Computed values

Crystal & Space group & Case & Method & Remark & γ$_{surf}$ [J/m^2] \\
\hline
Al$_3$Pd$_4$Hf & R$\bar{3}$m, no. 166 & (11$\bar{2}$0)-oriented surface, 6.6 Å film & GGA-PBEsol & - & 1.45 \\
NbCaBa$_2$O$_6$ & C2/m, no. 12 & (010)-oriented surface, 5.9 Å film & GGA-PBEsol & - & 0.92 \\
Zr4NiBi2 & I4/mcm & (101) surface, 11.5 Å film & vdW-DF3-opt2 & doubtful: it includes the strain energy of another functional's geometry & 1.56 \\
CuPtCo & P4mm, no. 99 & (110)-oriented surface, 5.7 Å film & r²SCAN & - & 2.05 \\
CaHg2 & P6/mmm & (11-20) surface, 4.9 Å film & PET-OMat-S (machine-learned potential) & - & 0.50 \\
YLa$_4$Mg$_3$ & P4/mmm, no. 123 & (110)-oriented surface, 13.6 Å film & vdW-DF-cx & doubtful: it includes the strain energy of another functional's geometry & 1.06 \\
ZnPt$_2$Fe & P4/mmm, no. 123 & (110)-oriented surface, 5.9 Å film & GGA-PBEsol & - & 2.19 \\
AgCaF$_4$ & I4$_1$/a, no. 88 & (101)-oriented surface, 9.9 Å film & SevenNet-0+D3(BJ) (machine-learned potential) & doubtful: the cells may differ in a second way, such as a distortion that only some of them made, so their differences needn't come from the stated change & 0.35 \\
Mn2SnF6 & P-31m & (11-20) surface, 5.5 Å film & r2SCAN+rVV10 & doubtful: it includes the strain energy of another functional's geometry & 0.40 \\
ScZrSe & P4/nmm & (101) surface, 10.4 Å film & r²SCAN & - & 1.62 \\
Cd$_3$S$_2$Te & Imm2, no. 44 & (100)-oriented surface, 6.4 Å film & GGA-PBEsol & - & 0.37 \\
La3Ni4Ga2 & C2/m & (010) surface, 6.3 Å film & GGA-PBEsol & - & 1.33 \\
ScAu2Al & Fm-3m & (110) surface, 9.2 Å film & PET-OMat-S (machine-learned potential) & - & 1.05 \\
AlAg$_5$ & P$\bar{6}$2m, no. 189 & (10$\bar{1}$0)-oriented surface, 8.6 Å film & HSE & doubtful: it includes the strain energy of another functional's geometry & 0.94 \\
In$_4$HgAs$_4$Se & R3m, no. 160 & (11$\bar{2}$0)-oriented surface, 4.3 Å film & GGA-PBEsol & - & 0.36 \\
ZrInTe & I4/mmm & (100) surface, 6.0 Å film & HSE12s & doubtful: it includes the strain energy of another functional's geometry & 1.05 \\